AcMnGeO5 in C2/c | r²SCAN+U | zz component of the Mn electric-field-gradient tensor in its principal axis system -4.65 ×10²¹ V/m² | manganese electric field gradient (EFG) asymmetry parameter 0.17 | abs(C_Q) for Mn 37.1 MHz | position of the highest-frequency peak in the manganese NQR spectrum 11.1 MHz | zz component of the Ac electric-field-gradient tensor in its principal axis system 28.4 ×10²¹ V/m² | actinium electric field gradient (EFG) asymmetry parameter 0.39
Ta2NbMoS8 in Pmm2 | r²SCAN+rVV10 | zz component of the Nb electric-field-gradient tensor in its principal axis system -7.57 ×10²¹ V/m² | niobium electric field gradient (EFG) asymmetry parameter 0.14 | abs(C_Q) for Nb 58.5 MHz | position of the highest-frequency peak in the niobium NQR spectrum 9.74 MHz | zz component of the Mo electric-field-gradient tensor in its principal axis system -7.34 ×10²¹ V/m² | molybdenum electric field gradient (EFG) asymmetry parameter 0.08
CaMgTe2 in R-3m | r²SCAN+rVV10 | zz component of the Ca electric-field-gradient tensor in its principal axis system -0.163 ×10²¹ V/m² | calcium electric field gradient (EFG) asymmetry parameter 0.00 | abs(C_Q) for Ca 0.160 MHz | position of the highest-frequency peak in the calcium NQR spectrum 0.034 MHz | zz component of the Mg electric-field-gradient tensor in its principal axis system 0.117 ×10²¹ V/m² | magnesium electric field gradient (EFG) asymmetry parameter 0.00
MgRhGe2 in Cmcm | r2SCAN meta-GGA | zz component of the Ge electric-field-gradient tensor in its principal axis system 9.00 ×10²¹ V/m² | germanium electric field gradient (EFG) asymmetry parameter 0.25 | abs(C_Q) for Ge 42.6 MHz | position of the highest-frequency peak in the germanium NQR spectrum 7.07 MHz
TiCu2P2 in P63/mmc | r2SCAN meta-GGA | zz component of the Ti electric-field-gradient tensor in its principal axis system -1.67 ×10²¹ V/m² | titanium electric field gradient (EFG) asymmetry parameter 0.00 | abs(C_Q) for Ti 9.95 MHz | position of the highest-frequency peak in the titanium NQR spectrum 2.13 MHz | zz component of the Cu electric-field-gradient tensor in its principal axis system 0.45 ×10²¹ V/m² | copper electric field gradient (EFG) asymmetry parameter 0.00
Hf5Zn4Al in P4/mmm | r2SCAN meta-GGA | zz component of the Al electric-field-gradient tensor in its principal axis system -1.56 ×10²¹ V/m² | aluminum electric field gradient (EFG) asymmetry parameter 0.00 | abs(C_Q) for Al 5.52 MHz | position of the highest-frequency peak in the aluminum NQR spectrum 1.66 MHz
CoAu2Zn5 in I4/mmm | r2SCAN meta-GGA | zz component of the Co electric-field-gradient tensor in its principal axis system 0.71 ×10²¹ V/m² | cobalt electric field gradient (EFG) asymmetry parameter 0.55 | abs(C_Q) for Co 7.18 MHz | position of the highest-frequency peak in the cobalt NQR spectrum 1.49 MHz
Cd2Sn3O8 in C2/m | r2SCAN meta-GGA | zz component of the Cd electric-field-gradient tensor in its principal axis system 5.61 ×10²¹ V/m² | cadmium electric field gradient (EFG) asymmetry parameter 0.97
Mg7Ag5In in Imm2 | r2SCAN meta-GGA | zz component of the In electric-field-gradient tensor in its principal axis system -1.97 ×10²¹ V/m² | indium electric field gradient (EFG) asymmetry parameter 0.25 | abs(C_Q) for In 36.7 MHz | position of the highest-frequency peak in the indium NQR spectrum 6.09 MHz
Sr3AgN in Pm-3m | r²SCAN+rVV10 | zz component of the Sr electric-field-gradient tensor in its principal axis system -21.8 ×10²¹ V/m² | strontium electric field gradient (EFG) asymmetry parameter 0.00 | abs(C_Q) for Sr 161 MHz | position of the highest-frequency peak in the strontium NQR spectrum 26.8 MHz | zz component of the Ag electric-field-gradient tensor in its principal axis system 0.00 ×10²¹ V/m² | zz component of the N electric-field-gradient tensor in its principal axis system 0.00 ×10²¹ V/m²
PdRhTe in Pnma | r2SCAN meta-GGA | zz component of the Pd electric-field-gradient tensor in its principal axis system 1.22 ×10²¹ V/m² | palladium electric field gradient (EFG) asymmetry parameter 0.90 | abs(C_Q) for Pd 19.5 MHz | position of the highest-frequency peak in the palladium NQR spectrum 5.23 MHz | zz component of the Rh electric-field-gradient tensor in its principal axis system -2.65 ×10²¹ V/m² | rhodium electric field gradient (EFG) asymmetry parameter 0.47
Zr6MnAl2 in P-62m | r2SCAN meta-GGA | zz component of the Mn electric-field-gradient tensor in its principal axis system 7.01 ×10²¹ V/m² | manganese electric field gradient (EFG) asymmetry parameter 0.04 | abs(C_Q) for Mn 56.0 MHz | position of the highest-frequency peak in the manganese NQR spectrum 16.8 MHz | zz component of the Al electric-field-gradient tensor in its principal axis system 3.23 ×10²¹ V/m² | aluminum electric field gradient (EFG) asymmetry parameter 0.02
LaIn3S6 in P2_1/m | r2SCAN meta-GGA | zz component of the La electric-field-gradient tensor in its principal axis system 4.79 ×10²¹ V/m² | lanthanum electric field gradient (EFG) asymmetry parameter 0.50 | abs(C_Q) for La 23.9 MHz | position of the highest-frequency peak in the lanthanum NQR spectrum 4.99 MHz
Ta6InSb in Pm-3 | r2SCAN meta-GGA | zz component of the Ta electric-field-gradient tensor in its principal axis system 7.09 ×10²¹ V/m² | tantalum electric field gradient (EFG) asymmetry parameter 0.32 | abs(C_Q) for Ta 543 MHz | position of the highest-frequency peak in the tantalum NQR spectrum 115 MHz | zz component of the In electric-field-gradient tensor in its principal axis system 0.00 ×10²¹ V/m² | zz component of the Sb electric-field-gradient tensor in its principal axis system 0.00 ×10²¹ V/m²
Zr2RhZn2In6 in P4/mmm | r2SCAN meta-GGA | zz component of the Zr electric-field-gradient tensor in its principal axis system -2.49 ×10²¹ V/m² | zirconium electric field gradient (EFG) asymmetry parameter 0.00 | abs(C_Q) for Zr 10.6 MHz | position of the highest-frequency peak in the zirconium NQR spectrum 3.19 MHz | zz component of the Rh electric-field-gradient tensor in its principal axis system 2.01 ×10²¹ V/m² | rhodium electric field gradient (EFG) asymmetry parameter 0.00
C5H5Cl2Ru in C2/c | r²SCAN+rVV10 | zz component of the Ru electric-field-gradient tensor in its principal axis system 8.04 ×10²¹ V/m² | ruthenium electric field gradient (EFG) asymmetry parameter 0.90 | abs(C_Q) for Ru 89.5 MHz | position of the highest-frequency peak in the ruthenium NQR spectrum 24.0 MHz